DFT-PBEsol run on Ru2RhCo (Pmm2, No. 25), +3% biaxial strain in (001), no Poisson relaxation (remark: doubtful) finished: strain energy per atom = 46.75 meV/atom
DFT-r2SCAN run on VW (Cmmm), -1% biaxial strain in the (001) plane (remark: doubtful: it includes the strain energy of another functional's geometry) finished: strain energy per atom = 8.308 meV/atom
DFT-r2SCAN run on zinc blende SiGe (F-43m, No. 216), biaxial ε∥ = +1.5%, (001) plane finished: strain energy per atom = 4.590 meV/atom, average in-plane stress (σxx + σyy)/2 (tensile > 0) = 2.336 GPa
DFT-PBEsol run on BaHfN2 (R3m, No. 160), biaxial ε∥ = +2.4%, (0001) plane finished: strain energy per atom = 12.65 meV/atom, average in-plane stress (σxx + σyy)/2 (tensile > 0) = 4.239 GPa
PET-OMat-S (machine-learned potential) run on Ge3Si3N8 (R3, No. 146), biaxial ε∥ = +2%, (10-10) plane finished: strain energy per atom = 11.39 meV/atom, average in-plane stress (σxx + σyy)/2 (tensile > 0) = 8.368 GPa
PET-OMat-S (machine-learned potential) run on TaTiSi2 (Cmmm, No. 65), -3% biaxial strain in (001), no Poisson relaxation finished: strain energy per atom = 28.42 meV/atom, average in-plane stress (σxx + σyy)/2 (tensile > 0) = -10.52 GPa
PET-OMat-S (machine-learned potential) run on 33R-SiC (R3m), -3% uniaxial strain along [1-100] finished: strain energy per atom = 13.72 meV/atom, uniaxial normal stress (compression negative) = -14.03 GPa
PET-OMAD-S (machine-learned potential) run on Sr4Cd4Pb3Te3 (Cm, No. 8), biaxial ε∥ = -4.5%, (001) plane finished: strain energy per atom = 18.04 meV/atom, average in-plane stress (σxx + σyy)/2 (tensile > 0) = -2.167 GPa
DFT-PBE run on hieratite (K2SiF6), -1.6% [001] uniaxial strain finished: strain energy per atom = 0.497 meV/atom, uniaxial normal stress (compression negative) = -0.374 GPa
rigid-ion Morse (force field) run on Mg3ZnO4 (Cmmm), -3% biaxial strain in the (001) plane, other dimensions held finished: strain energy per atom = 24.19 meV/atom, average in-plane stress (σxx + σyy)/2 (tensile > 0) = -14.84 GPa
DFT-PBEsol run on TiSn3S4Se4 (C2/m), +2.4% uniaxial strain along [001], other dimensions held finished: strain energy per atom = 2.734 meV/atom, uniaxial normal stress (compression negative) = 1.812 GPa
PBE+D3(BJ) run on HfSSe (P21/m, No. 11), +1.6% axial strain along [001] at fixed cross-section finished: strain energy per atom = 2.206 meV/atom, uniaxial normal stress (compression negative) = 2.000 GPa